First-principles data

Crystal, Symmetry, Case, Functional, Result
ZrNBr, R-3m, V on Zr's site, r²SCAN+rVV10 with HSE06 band edges, (+/0) CTL above the VBM 1.57 eV; donor ionization energy (+/0) 0.80 eV; acceptor ionization energy (0/−) 1.60 eV; (0/−) CTL below the CBM 0.76 eV
diamond (carbon), -, (Ge_{C} + Be_{C}) complex, HSE06 hybrid DFT, acceptor ionization energy (0/−) 3.62 eV; (0/−) CTL below the CBM 1.68 eV; (−/2−) CTL above the VBM 4.29 eV; (−/2−) CTL below the CBM 1.01 eV
ordered Hg₀.₅Zn₀.₅Se, "I4̄2d, no. 122", Li_{Hg} center, HSE06 hybrid DFT, acceptor ionization energy (0/−) 0.02 eV; (0/−) CTL below the CBM 0.98 eV
CdZn₂S₃, "Cc, no. 9", "S_{Zn} center, 4a site at (0.0, 0.25, 0.5)", r²SCAN with HSE06 band edges, (2+/+) CTL above the VBM 0.25 eV; (2+/+) CTL below the CBM 2.57 eV; (+/0) CTL above the VBM 0.81 eV; donor ionization energy (+/0) 2.01 eV; acceptor ionization energy (0/−) 1.80 eV; (0/−) CTL below the CBM 1.01 eV